crystal & space group & system & theory & remark & energy of substitution [eV] \\
\hline
A15 Cr3Ge & - & substitutional arsenic on the germanium site, site fraction 1/8 & r²SCAN+rVV10+SOC & - & 0.02 \\
211 MAX phase AlNb2C & - & substitutional bismuth on the aluminum site, site fraction 1/8 & r²SCAN+D3(BJ)-ATM & - & 1.55 \\
triclinic Cd2SSe & #2 & substitutional chlorine on the sulfur site (site 1 of 2), site fraction 1/9 & SevenNet-0 (machine-learned potential) & doubtful & -0.81 \\
tetragonal RuMoV6 & #123 & substitutional titanium on the vanadium site (site 1 of 3), site fraction 1/24 & PET-OMat-S (machine-learned potential) & - & 0.23 \\
orthorhombic AlAg & #42 & substitutional gold on the silver site (site 2 of 4), site fraction 1/12 & HSE & - & -0.66 \\
L12 Pt3Cr & #221 & substitutional silver on the chromium site, site fraction 1/8 & r²SCAN & doubtful & 1.30 \\
cubic Al5Lu3O12 & #230 & substitutional hafnium on the lutetium site, site fraction 1/12 & GGA-PBEsol & doubtful: two programs disagree under PBEsol & 2.40 \\
inverse Heusler Mn2CoGa & F-43m & Zn substituting for Mn (next to 4 Co and 4 Mn), 1 in 16 & GGA-PBEsol & doubtful & 0.65 \\
trigonal PtZrSe2Te2 & #156 & substitutional antimony on the selenium site (next to 3 Zr), site fraction 1/8 & r²SCAN+SOC & doubtful: it includes the strain energy of another functional's geometry & 2.04 \\
monoclinic Al4Ga4AsSb7 & #8 & substitutional germanium on the aluminum site (site 4 of 4), site fraction 1/12 & HSE & doubtful: it includes the strain energy of another functional's geometry & 1.68 \\
Y2Rh3Ge & R-3m & Ga substituting for Ge, 1 in 4 & r²SCAN & - & 0.14 \\
monoclinic Ga2SSeTe & #8 & substitutional phosphorus on the sulfur site, site fraction 1/6 & LDA & doubtful: it includes the strain energy of another functional's geometry & 1.32 \\
triclinic PtSn3SSe7 & #1 & substitutional tellurium on the selenium site (site 7 of 7), site fraction 1/14 & HSE & doubtful: it includes the strain energy of another functional's geometry & 0.63 \\
HfZrN2 & Pmmn & Nb substituting for Hf, 1 in 8 & PET-OMAD-S (machine-learned potential) & - & 1.10 \\
cubic BaSi2 & #212 & substitutional titanium on the barium site, site fraction 1/8 & GGA-PBEsol & - & 2.51 \\
A15 PtNb3 & #223 & substitutional germanium on the niobium site, site fraction 1/24 & r²SCAN & - & 0.03 \\